First-principles data

Crystal & Space group & System & Method & Remark & Result \\
\hline
(100)-oriented Ag3Ni2 surface & C2/m & d_slab = 7.6 Å & revPBE & doubtful: it includes the strain energy of another functional's geometry & surface energy 0.9 J/m^2 \\
orthorhombic RuB2 & - & - & PET-OMat-S (machine-learned potential) & - & formation energy per atom -0.3 eV/atom \\